DFT results

Crystal & Space group & Functional & Result \\
\hline
RbSm2CuS4 & #63 & PBEsol, harmonic & highest phonon frequency calculated with PBEsol 331 cm-1; most negative phonon frequency (PBEsol, 0 if no imaginary modes) 0 cm-1; PBEsol frequency of the lowest zone-center optical mode (imaginary given as negative) 39 cm-1; PBEsol rubidium phonon band center 84 cm-1; PBEsol rms displacement of Rb along one axis at 298 K 0.123 angstrom; PBEsol rms displacement of Rb along one axis at 0 K 0.0504 angstrom \\
CaCdIn6 & #225 & DFT (r2SCAN) & calculated band gap E_g 0.0 eV \\
ZrIBr & Pnma & hybrid DFT (HSE06) & calculated band gap E_g 0.9 eV \\
Sr2ScVO6 & #12 & DFT (PBEsol) & ε(0) 171 \\